Computed values

Within PBEsol, AlB2-type tantalum diboride (P6/mmm) (remark: doubtful: two programs disagree under PBEsol) is found to have a phonon-limited basal-plane resistivity at 300 K of 9.591 μΩ-cm, a phonon resistivity ρph parallel to c at T = 300 K of 9.328 μΩ-cm and a λep of 0.855. Experiment gives it a resistivity of 37 μΩ cm (hexagonal).
Within LDA (VWN), Ag3Al (Cmmm) (keeping the Zn3Al lattice) is found to have a DOS near EF (about ±0.2 eV) of 0.273 states/eV per atom.
Hg2Be4S3Se3 (P3m1) was studied in HSE06, where its volume per atom equals 19.2 Å^3/atom.
Cu3InSnSe2 (R-3m) was studied in PBEsol (remark: without LO-TO splitting), where its highest optical phonon frequency at Γ equals 276 cm^-1.
Within PBE0, ScAs3Se2Te4 (R3m) is found to have a calculated min. direct gap of 1.381 eV.
Within MACE-MPA-0 (machine-learned potential), ZrVCr4 (F-43m) is found to have a G_Hill of 37.85 GPa, a VRH Young's modulus of 105.1 GPa, a Γ-point frequency of the computational cell's topmost phonon branch of 284.6 cm^-1, an energy of mixing ΔE_mix (reference states: ZrCr2 and VCr2, both in space group Fd-3m) of 44.21 meV/atom, a Poisson's ratio (Voigt–Reuss–Hill average) of 0.389 and a polycrystalline longitudinal sound velocity of 5.473 km s⁻¹.
La2CuAu (Amm2) (keeping the La2PtAu lattice) was studied in r²SCAN (remark: doubtful), where its λep equals 0.422.
TaAu2 (I4/mmm) was studied in r²SCAN+rVV10, where its DOS near EF (about ±0.2 eV) equals 0.594 states/eV per atom and its Fermi velocity averaged over the Fermi surface equals 4.278 10⁵ m/s.
NbNiAl (F-43m) was studied in LDA, where its volume per atom equals 15.2 Å^3/atom.
In4Co (I4/mmm) was studied in HSE12s, where its calculated energy gap equals 0.00 eV.
Within PET-OMat-S (machine-learned potential), purple plague (AuAl2) (Fm-3m) (remark: without LO-TO splitting) is found to have a highest optical phonon frequency at Γ of 231 cm^-1.
AlGaN2 (R3m) (-0.8% isotropic strain within the (0001) plane) was studied in PBEsol, where its ΔE vs. the undeformed cell equals 2.058 meV/atom and its average in-plane stress (tensile positive) equals -3.818 GPa.